{"compound": "alpha-tellurium(IV) oxide", "space_group": "#92", "system": "Ca dopant on a Te site", "method": "DD-RSH-CAM", "remark": "the host's gap may be too wide", "(0/2-) charge transition level above the VBM [eV]": 1.65, "(0/2-) charge transition level below the CBM [eV]": 3.32}
{"compound": "(In, La) co-doped layered hexagonal AlN with 12.5% In and 12.5% La on the cation sites, layers held flat", "system": "fully relaxed Al36In6La6N48 supercell, one special quasi-random structure", "method": "DFT-LDA", "remark": "not checked against measurements", "total energy relative to the wurtzite structure [meV per formula unit]": 272.5}
{"compound": "gaseous SnMe3(OCH2CF3)", "system": "name: trimethyl(2,2,2-trifluoroethoxo)tin", "method": "G0W0@ωB97X-D3(BJ)//ωB97X-D3(BJ)", "remark": "not checked against measurements", "binding energy of occupied level 14, counted from the highest, with levels of like energy grouped [eV]": 16.8, "binding energy of occupied level 15, counted from the highest, with levels of like energy grouped [eV]": 18.6, "binding energy of occupied level 16, counted from the highest, with levels of like energy grouped [eV]": 20.0, "binding energy of occupied level 17, counted from the highest, with levels of like energy grouped [eV]": 21.9, "binding energy of occupied level 18, counted from the highest, with levels of like energy grouped [eV]": 22.2, "binding energy of occupied level 19, counted from the highest, with levels of like energy grouped [eV]": 22.7}
{"compound": "gaseous ScCl3(NMe3)", "system": "name: trichloro(trimethylamine)scandium", "method": "binary-encounter-Bethe (BEB) theory on Hartree-Fock orbitals with an ωB97M-V threshold", "remark": "not checked against measurements", "total electron-impact ionization cross section at 100 eV [Å²]": 21.2, "total electron-impact ionization cross section at 200 eV [Å²]": 16.8, "total electron-impact ionization cross section at 500 eV [Å²]": 9.83, "total electron-impact ionization cross section at 1000 eV [Å²]": 5.95}
{"compound": "α-Al2O3", "space_group": "R-3c", "system": "Cl on O's site next to Zr on Al's site, in its lowest form at each charge", "method": "hybrid DFT (HSE06)", "remark": "the spin is unsure; the supercell may bias an open shell's anisotropy; not checked against measurements", "minimum principal component of the elastic dipole tensor for q = 0 (positive = expansive) [eV]": 28.8, "second-largest principal component of the elastic dipole tensor for charge state 0 (positive if the defect expands the lattice) [eV]": 41.2, "highest principal component of the elastic dipole tensor, P_max (charge state 0, positive for expansion of the host) [eV]": 48.0}
{"compound": "the aqueous oxidation of the Si-Ge bond of Si(GeH3)2(OH)-GeH3 (a cluster model of SiGe) by peracetic acid with HF", "system": "3 further explicit waters, etchant at 1 mol/L, its parts already together, multistep oxidation", "method": "LC-ωPBE-D3(BJ)/SMD//B3LYP-D4", "remark": "this method missed its lab check; ωB97M-V's barriers for Ge and SiGe are far above those from measured etch rates", "activation free energy at 25 °C (largest rise from the reactants or any earlier minimum) [kJ mol⁻¹]": 100.6, "lg(k/s⁻¹) per bond from Eyring theory at 25 °C and c(preassociated etchant) = 1 mol/L": -4.8}
{"compound": "amorphous In-Ga-Zn-O (In:Ga:Zn = 1:1:4)", "system": "O atom (bonded to 1 In and 3 Zn; 3.47 Å from the defect) at an O vacancy with one H 4.2 Å away (charge -1; as H on metal; the missing O was bonded to 1 In and 3 Zn; the metals nearest to the vacant site are Ga at 1.5 Å, In at 1.8 Å, Zn at 2.5 Å, Zn at 2.6 Å and Zn at 3.3 Å)", "method": "HSE06 on r2SCAN geometries", "remark": "such values missed their lab check; a learned potential made the glass; metals trap two of the electrons, and in HSE06 such forms are almost never as stable as charge +1", "C_Q (e²qQ/h) of ¹⁷O [MHz]": -1.95}
{"compound": "dissociation of adsorbed SiClOCH3 into adsorbed CH3O and SiCl on Si-terminated ZrSi2(021) (lattice parameters c < a < b)", "method": "optB88-vdW//rev-vdW-DF2", "remark": "not checked against measurements", "ΔE_r (each adsorbed species calculated separately) [eV]": -0.67}
{"compound": "amorphous indium gallium oxide with an atomic In:Ga ratio of 2:1", "system": "O atom (bonded to 4 In at 2.07 to 2.28 Å), defect-free quenched configuration #8", "method": "r2SCAN with semicore states", "remark": "such values missed their lab check; a learned potential made the glass", "C_Q (e²qQ/h) of ¹⁷O [MHz]": 1.51}
{"compound": "platinum dialuminide (PtAl2)", "space_group": "#225", "system": "cubic fluorite, shear plane (111), shear direction [-1-12], all other σ_ij = 0", "method": "RPBE", "true shear stress at a shear strain of 1.4% [GPa]": 0.46, "true shear stress at a shear strain of 3.5% [GPa]": 1.08, "true shear stress at a shear strain of 7% [GPa]": 1.85, "true shear stress at a shear strain of 8.8% [GPa]": 2.08}
{"compound": "amorphous In-Ga-Zn-O (In:Ga:Zn = 10:1:1)", "system": "O atom (bonded to 3 In; 3.56 Å from the defect) at an O vacancy (charge 0; the missing O was bonded to 2 In and 1 Ga; nearest metals Ga at 1.5 Å, In at 1.6 Å, In at 2.3 Å, In at 3.2 Å and In at 3.5 Å)", "method": "HSE06 on r2SCAN geometries", "remark": "such values missed their lab check; a learned potential made the glass", "C_Q (e²qQ/h) of ¹⁷O [MHz]": 4.94}
{"compound": "reaction SiH2(SiH3)-SiH3 + HF2⁻ (Si-Si cleavage, aqueous, Si cluster model)", "system": "no further explicit solvent waters, etchant at 1 M, associative pathway", "method": "ωB97M-V/C-PCM//B3LYP-D4", "remark": "this method missed its lab check; in ωB97M-V/SMD it lies below a neighboring minimum, so is no barrier from that side; with so few waters the separated reactants lie too high, so the etchant seems too reactive", "G(TS2) − G(separated reactants) for the Si–Si bond-breaking step at 25 °C [kJ mol⁻¹]": 73.4, "Gibbs free energy of TS3 (H transfer) relative to the separated reactants at 25 °C [kJ mol⁻¹]": 73.2}